Simulation summary

Q: What does r2SCAN+rVV10 give for SiH3(NSi2H6) adsorbed on a full inhibitor layer of butanethiol (bound by BuSH → C4H9S* + ½ H2; 5.6 per nm²) on bare (100) face of TiN (supercell area of 1.78 nm²) (remark: not checked against measurements; the reference layer relaxed to a lower form)?
A: The molecular adsorption energy (negative if bound) is -0.32 eV.

Q: What does rev-vdW-DF2//r2SCAN+rVV10 give for MoCl5 adsorbed on a full inhibitor layer of phenylphosphonic acid (bound by PhPO3H2 → PC6H6O3* + ½ H2; 2.0 per nm²), less one molecule per cell, on bare W(110) surface (supercell area of 1.48 nm²) (remark: not checked against measurements)?
A: The molecular adsorption energy (negative if bound) is -6.13 eV.